- Gd3MgCd12 (space group P-6m2, no. 187): DFT-PBEsol near-Fermi-level density of states (DOS, window half-width ≈ 0.4 eV) 0.853 states/eV per atom, spin polarization near the Fermi level -42.64 %, max. atomic spin moment ms 7.136 μ_B
- Sc2CrNi9 (space group P4/mmm), +1.5% uniaxial strain along [001]: DFT-r2SCAN near-Fermi-level density of states (DOS, window half-width ≈ 0.4 eV) 0.823 states/eV per atom, spin polarization near the Fermi level 49.35 %, max. atomic spin moment ms 2.193 μ_B
- In2Al2SeS3 (space group C2/m, no. 12): vdW-DF3-opt2 near-Fermi-level density of states (DOS, window half-width ≈ 0.4 eV) 0.081 states/eV per atom
- Hf5S6Te4 (space group P3m1), +2.25% biaxial strain in the (0001) plane, other dimensions held: rev-vdW-DF2 near-Fermi-level density of states (DOS, window half-width ≈ 0.4 eV) 0.265 states/eV per atom, total energy per atom referenced to zero strain 8.950 meV per atom, ⟨σ∥⟩ (tension positive) 2.637 GPa
- ZrPt3Se6Te2 (space group P3m1): HSE06+D3(BJ) near-Fermi-level density of states (DOS, window half-width ≈ 0.4 eV) 0.185 states/eV per atom
- Ga3PAs2 (space group C2/m), C2/m order with 50% unlike pairs: HISS near-Fermi-level density of states (DOS, window half-width ≈ 0.4 eV) 0.361 states/eV per atom
- PdSiTe (space group Pca21, no. 29), +3% biaxial strain in the (100) plane: DFT-r2SCAN (remark: doubtful: the average over energy may be far from the value at the Fermi level itself, and can even change the other way) near-Fermi-level density of states (DOS, window half-width ≈ 0.4 eV) 0.203 states/eV per atom
- Ni2BC (space group P-1, no. 2): DFT-HSE06 near-Fermi-level density of states (DOS, window half-width ≈ 0.4 eV) 0.261 states/eV per atom
- Nb2WMoSe8 (space group Pmm2), +2.25% uniaxial strain along [100], other dimensions held: GFN1-xTB (tight binding) (remark: doubtful: it relaxed to a cell whose proportions differ from the given one's by over 8%) near-Fermi-level density of states (DOS, window half-width ≈ 0.4 eV) 0.565 states/eV per atom, total energy per atom referenced to zero strain 3.357 meV per atom, uniaxial stress (tension positive) 2.338 GPa
- Ga3B3As4Bi2 (space group P3m1, no. 156), on the lattice of Ga3B3As4Sb2: DFT (LDA) near-Fermi-level density of states (DOS, window half-width ≈ 0.4 eV) 0.147 states/eV per atom
- TiZrN2 (space group C2/m): DFT-PBEsol near-Fermi-level density of states (DOS, window half-width ≈ 0.4 eV) 0.384 states/eV per atom
- triclinic CuWO4 (space group P-1): WC near-Fermi-level density of states (DOS, window half-width ≈ 0.4 eV) 0.395 states/eV per atom